Calculated properties

compound	space group	case	theory	DOS within ~0.4 eV of EF [states/eV per atom]
ordered Zr0.75Ti0.25N	#139	neutral Zr vacancy defect (Vac_Zr) (site 1 of 2), calculated in a cell of 32 atoms	HSEsol	0.269